Computed values

Ta2Co4AlAg (Cmmm) by PET-OMat-S (machine-learned potential) -> alloy formation enthalpy from the P4/mmm parent compounds TaCo2Ag and TaCo2Al -2.653 meV atom⁻¹